Computed values

CaBi₂Se₄ (space group R3̄m), hole-type charge carriers
functional: HSE06 with spin–orbit coupling
peak τ-scaled power factor σS²/τ at room temperature under the constraint abs(S) ≥ 100 μV K⁻¹: 2.6 ×10¹⁰ W/(m K² s)
peak τ-scaled power factor σS²/τ at 900 K under the constraint abs(S) ≥ 100 μV K⁻¹: 11 ×10¹⁰ W/(m K² s)

AlTi₄N₃ (space group P6₃/mmc), hole-type charge carriers
functional: r²SCAN with spin–orbit coupling
remark: The undoped crystal's own electrons and holes change the coefficient by 10 μV/K or more up to 10²¹ per cm³ at 300 K, up to 10²¹ at 600 K and up to 10²¹ at 900 K, and the second set's often at heavier doping and lower temperature too. Those values, of which some even have their sign reversed, hang on the overlap, and on giving electrons and holes the same relaxation time. r2SCAN can close a real gap. HSE06 gives these bands no gap
maximum S²σ/τ at room temperature: 0.75 ×10¹⁰ W/(m K² s)

BiInS₃ (space group Pnma), hole-type charge carriers
functional: HSE06 with spin–orbit coupling
maximum S²σ/τ at 900 K: 50 ×10¹⁰ W/(m K² s)

2H-WS2 (space group P63/mmc), holes
functional: HSE06 with spin–orbit coupling
peak τ-scaled power factor σS²/τ at 900 K under the constraint abs(S) ≥ 100 μV K⁻¹: 28 ×10¹⁰ W/(m K² s)

dmitryivanovite (CaAl₂O₄), hole-type charge carriers
functional: r²SCAN with spin–orbit coupling
remark: The holes are so heavy that they may hop rather than move in bands, which the calculation assumes
maximum S²σ/τ at 900 K: 3.7 ×10¹⁰ W/(m K² s)

K₆Si₂O₇ (space group P2₁/c), hole-type charge carriers
functional: r²SCAN with spin–orbit coupling
remark: The holes are so heavy that they may hop rather than move in bands, which the calculation assumes
maximum S²σ/τ at room temperature: 6.1 ×10¹⁰ W/(m K² s)
maximum S²σ/τ at 600 K: 5.0 ×10¹⁰ W/(m K² s)
maximum S²σ/τ at 900 K: 4.0 ×10¹⁰ W/(m K² s)

CdIn4P4S (space group R3m), holes
functional: HSE06 with spin–orbit coupling
maximum S²σ/τ at 600 K: 14 ×10¹⁰ W/(m K² s)
maximum S²σ/τ at 900 K: 28 ×10¹⁰ W/(m K² s)

SrZnAs₂O₇ (space group P2₁/c), hole-type charge carriers
functional: HSE06 with spin–orbit coupling
remark: The holes are so heavy that they may hop rather than move in bands, which the calculation assumes
maximum S²σ/τ at room temperature: 5.5 ×10¹⁰ W/(m K² s)
maximum S²σ/τ at 600 K: 6.7 ×10¹⁰ W/(m K² s)

InV₃O₉ (space group C2/c), hole-type charge carriers
functional: r²SCAN with spin–orbit coupling
remark: The holes are so heavy that they may hop rather than move in bands, which the calculation assumes
maximum S²σ/τ at room temperature: 5.5 ×10¹⁰ W/(m K² s)
maximum S²σ/τ at 600 K: 7.1 ×10¹⁰ W/(m K² s)
maximum S²σ/τ at 900 K: 7.9 ×10¹⁰ W/(m K² s)

SrB12H12 (space group P31c), holes
functional: r²SCAN with spin–orbit coupling
remark: The holes are so heavy that they may hop rather than move in bands, which the calculation assumes
maximum S²σ/τ at room temperature: 17 ×10¹⁰ W/(m K² s)
maximum S²σ/τ at 600 K: 16 ×10¹⁰ W/(m K² s)
maximum S²σ/τ at 900 K: 15 ×10¹⁰ W/(m K² s)

CuInS₂ (space group R3m), hole-type charge carriers
functional: HSE06 with spin–orbit coupling
maximum S²σ/τ at room temperature: 10 ×10¹⁰ W/(m K² s)
maximum S²σ/τ at 600 K: 27 ×10¹⁰ W/(m K² s)
maximum S²σ/τ at 900 K: 43 ×10¹⁰ W/(m K² s)

Bi3O2S3 (space group I4/mmm), holes
functional: r²SCAN with spin–orbit coupling
remark: The undoped crystal's own electrons and holes change the coefficient by 10 μV/K or more up to 10¹⁹ per cm³ at 300 K, up to 10²⁰ at 600 K and up to 10²¹ at 900 K, and the second set's often at heavier doping and lower temperature too. Those values, of which some even have their sign reversed, hang on the gap, and on giving electrons and holes the same relaxation time. r2SCAN usually makes a gap too narrow. HSE06 gives these bands a gap of 0.36 eV
maximum S²σ/τ at room temperature: 22 ×10¹⁰ W/(m K² s)
maximum S²σ/τ at 600 K: 36 ×10¹⁰ W/(m K² s)
maximum S²σ/τ at 900 K: 39 ×10¹⁰ W/(m K² s)

ordered Hg₀.₂Cd₀.₈Se (space group R3m), hole-type charge carriers
functional: HSE06 with spin–orbit coupling
maximum S²σ/τ at room temperature: 3.3 ×10¹⁰ W/(m K² s)
maximum S²σ/τ at 600 K: 12 ×10¹⁰ W/(m K² s)
maximum S²σ/τ at 900 K: 24 ×10¹⁰ W/(m K² s)

Au₃SnP₇ (space group P2₁/m), electrons as charge carriers
functional: HSE06 with spin–orbit coupling
maximum S²σ/τ at 600 K: 19 ×10¹⁰ W/(m K² s)
maximum S²σ/τ at 900 K: 34 ×10¹⁰ W/(m K² s)

ordered Ba₁.₅Ca₀.₅Ge (space group Ibam), electrons as charge carriers
functional: HSE06 with spin–orbit coupling
maximum S²σ/τ at room temperature: 6.8 ×10¹⁰ W/(m K² s)

Cu2HgGeSe2S2 (space group Fmm2), holes
functional: HSE06 with spin–orbit coupling
peak τ-scaled power factor σS²/τ at room temperature under the constraint abs(S) ≥ 100 μV K⁻¹: 13 ×10¹⁰ W/(m K² s)

SrGeOSe2 (space group P212121), electrons
functional: HSE06 with spin–orbit coupling
peak τ-scaled power factor σS²/τ at 900 K under the constraint abs(S) ≥ 100 μV K⁻¹: 12 ×10¹⁰ W/(m K² s)

Y2GeO5 (space group C2/c), holes
functional: HSE06 with spin–orbit coupling
maximum S²σ/τ at 600 K: 12 ×10¹⁰ W/(m K² s)
maximum S²σ/τ at 900 K: 12 ×10¹⁰ W/(m K² s)

Ta₂NiS₅ (space group Cmcm), hole-type charge carriers
functional: r²SCAN with spin–orbit coupling
remark: The undoped crystal's own electrons and holes change the coefficient by 10 μV/K or more up to 10²⁰ per cm³ at 300 K, up to 10²⁰ at 600 K and up to 10²¹ at 900 K, and the second set's often at heavier doping and lower temperature too. Those values, of which some even have their sign reversed, hang on the gap, and on giving electrons and holes the same relaxation time. r2SCAN usually makes a gap too narrow. HSE06 gives these bands a gap of 0.46 eV
maximum S²σ/τ at 900 K: 2.8 ×10¹⁰ W/(m K² s)

FeAl3 (space group P42/mnm), electrons
functional: HSE06 with spin–orbit coupling
maximum S²σ/τ at room temperature: 7.0 ×10¹⁰ W/(m K² s)
maximum S²σ/τ at 600 K: 24 ×10¹⁰ W/(m K² s)
maximum S²σ/τ at 900 K: 43 ×10¹⁰ W/(m K² s)

Sr₄SbNTe (space group Cmcm), hole-type charge carriers
functional: HSE06 with spin–orbit coupling
peak τ-scaled power factor σS²/τ at room temperature under the constraint abs(S) ≥ 100 μV K⁻¹: 4.7 ×10¹⁰ W/(m K² s)

pyrochlore La2Hf2O7 (space group Fd-3m), electrons
functional: HSE06 with spin–orbit coupling
maximum S²σ/τ at room temperature: 21 ×10¹⁰ W/(m K² s)
maximum S²σ/τ at 900 K: 28 ×10¹⁰ W/(m K² s)

ordered Ba₀.₈Sr₀.₂SnO₃ (space group P4/mmm), electrons as charge carriers
functional: HSE06 with spin–orbit coupling
maximum S²σ/τ at room temperature: 1.9 ×10¹⁰ W/(m K² s)
maximum S²σ/τ at 600 K: 5.0 ×10¹⁰ W/(m K² s)
maximum S²σ/τ at 900 K: 8.2 ×10¹⁰ W/(m K² s)

ZnTiO3 (space group R-3c), holes
functional: HSE06 with spin–orbit coupling
maximum S²σ/τ at room temperature: 19 ×10¹⁰ W/(m K² s)
maximum S²σ/τ at 600 K: 55 ×10¹⁰ W/(m K² s)
maximum S²σ/τ at 900 K: 82 ×10¹⁰ W/(m K² s)

W₃Se₂S₄ (space group P3m1), hole-type charge carriers
functional: HSE06 with spin–orbit coupling
peak τ-scaled power factor σS²/τ at 600 K under the constraint abs(S) ≥ 100 μV K⁻¹: 5.1 ×10¹⁰ W/(m K² s)
peak τ-scaled power factor σS²/τ at 900 K under the constraint abs(S) ≥ 100 μV K⁻¹: 8.4 ×10¹⁰ W/(m K² s)

Bi₄In₂S₉ (space group P3̄c1), hole-type charge carriers
functional: r²SCAN with spin–orbit coupling
remark: The undoped crystal's own electrons and holes change the coefficient by 10 μV/K or more up to 10¹⁸ per cm³ at 600 K and up to 10¹⁹ at 900 K, and the second set's often at heavier doping and lower temperature too. Those values hang on the gap, and on giving electrons and holes the same relaxation time. r2SCAN usually makes a gap too narrow. HSE06 gives these bands a gap of 0.86 eV
maximum S²σ/τ at 600 K: 8.3 ×10¹⁰ W/(m K² s)
maximum S²σ/τ at 900 K: 12 ×10¹⁰ W/(m K² s)

Bi₂Sn₃Te₂S₄ (space group R3̄m), hole-type charge carriers
functional: HSE06 with spin–orbit coupling
maximum S²σ/τ at room temperature: 17 ×10¹⁰ W/(m K² s)
maximum S²σ/τ at 600 K: 34 ×10¹⁰ W/(m K² s)
maximum S²σ/τ at 900 K: 44 ×10¹⁰ W/(m K² s)

Sb2S3 (space group P-1), electrons
functional: r²SCAN with spin–orbit coupling
maximum S²σ/τ at 900 K: 20 ×10¹⁰ W/(m K² s)

CaZr₄O₉ (space group C2/m), hole-type charge carriers
functional: r²SCAN with spin–orbit coupling
peak τ-scaled power factor σS²/τ at room temperature under the constraint abs(S) ≥ 100 μV K⁻¹: 2.1 ×10¹⁰ W/(m K² s)

Ba₂LaTaO₆ (space group P2₁/c), hole-type charge carriers
functional: HSE06 with spin–orbit coupling
maximum S²σ/τ at room temperature: 22 ×10¹⁰ W/(m K² s)
maximum S²σ/τ at 600 K: 33 ×10¹⁰ W/(m K² s)
maximum S²σ/τ at 900 K: 39 ×10¹⁰ W/(m K² s)

Ge₃As₂Se₆ (space group R3̄m), electrons as charge carriers
functional: HSE06 with spin–orbit coupling
maximum S²σ/τ at room temperature: 14 ×10¹⁰ W/(m K² s)
maximum S²σ/τ at 600 K: 43 ×10¹⁰ W/(m K² s)
maximum S²σ/τ at 900 K: 75 ×10¹⁰ W/(m K² s)

Ca11Al14O32 (space group C2), holes
functional: r²SCAN with spin–orbit coupling
remark: The holes are so heavy that they may hop rather than move in bands, which the calculation assumes
maximum S²σ/τ at 900 K: 0.24 ×10¹⁰ W/(m K² s)